Computed values

| crystal | space group | method | remark | net magnetic moment [μB/atom] |
|---|---|---|---|---|
| RbAsSe₂ | Pbcm | r²SCAN+rVV10 | - | 0.00 |
| La₂PdPtP₂ | P6̄m2 | DFT-r2SCAN | - | 0.00 |
| AlICl₄ | C2/c | DFT-r2SCAN | - | 0.00 |
| Cs₂PtGe | Cmcm | r²SCAN+rVV10 | - | 0.00 |
| AcRu₃Si₂ | P6/mmm | DFT-r2SCAN | - | 0.00 |
| Zn(ClO₄)₂ | P2₁/c | r²SCAN+rVV10 | - | 0.00 |
| LiMgNiGe | F4̄3m | DFT-r2SCAN | - | 0.00 |
| NbO2I | P21/m | HSE06+D3 | - | 0.00 |
| rhodium(III) bromide | C2/m | r²SCAN+rVV10 | - | 0.00 |
| Sc₂CuAl₃ | R3̄m | DFT-PBEsol | - | 0.00 |
| KGeBr3 | Pna21 | r²SCAN+rVV10 | - | 0.00 |
| Os₂Ag₃Al₃ | P4/mmm | DFT-r2SCAN | - | 0.00 |
| AgTe | Pnma | r²SCAN+rVV10 | - | 0.00 |
| Ba₃Ir₂B₂ | I4/mcm | DFT-r2SCAN | - | 0.00 |
| hafnium tin carbide MAX phase | - | r²SCAN+rVV10 | - | 0.00 |
| Li₂MgCl₄ | Cmmm | DFT-r2SCAN | - | 0.00 |
| ReAgAl | P4/nmm | DFT-PBE | - | 0.00 |
| NaZnP | P6₃/mmc | rev-vdW-DF2 | - | 0.00 |
| AcAgO₂ | P6₃/mmc | DFT-r2SCAN | - | 0.00 |
| rubidium auride | Cmcm | DFT-PBEsol | - | 0.00 |
| Li₆AlCrO₄F₄ | P2/c | r²SCAN+U | - | 0.00 |
| A-neodymium oxide | - | DFT-r2SCAN | 4f moments left out | 0.00 |
| La2Os2I | C2/m | r²SCAN+rVV10 | - | 0.00 |
| cyanuric chloride | C2/c | HSE06+D3 | - | 0.00 |